KCrS2 (potassium chromium disulfide) [R-3m, no. 166], ferromagnetic (10-11) sheets with alternating magnetization by DFT (r2SCAN) => density 3.168 g/cm³, mean distance to the nearest neighbour 2.616 Å
Li5PS4Cl2 [Amm2], +1% biaxial strain in the (001) plane by HSE06@PBE => calculated smallest direct gap 4.033 eV
CdPbSe2 [P3m1, no. 156] by DFT (PBE) => volume 34.8 Å³ per atom
ordered W0.5Mo0.5N [Imm2, no. 44], uniaxial ε_[010] = +2.4%, ε_⊥ = 0 by DFT (PBEsol) => density of states within about 0.4 eV of the Fermi level 0.568 states/eV per atom
ordered Sc0.5In0.5N [P4/mmm, no. 123] by PET-OMat-S (machine-learned potential) => lowest optical phonon at the zone centre (negative if imaginary) 152.5 cm⁻¹
GeSi13 [R3m] by GFN1-xTB (tight binding) => volume 22.1 Å³ per atom
T′-lanthanum cuprate, uniaxial ε_[110] = +3.6%, ε_⊥ = 0 by PET-OMat-S (machine-learned potential) => energy relative to the unstrained cell 14.99 meV/atom, uniaxial stress, positive in tension 8.982 GPa
WN2 [P-6m2], +2% uniaxial strain along [1-100], other dimensions held by DFT (PBEsol) => energy relative to the unstrained cell 6.939 meV/atom, uniaxial stress, positive in tension 11.60 GPa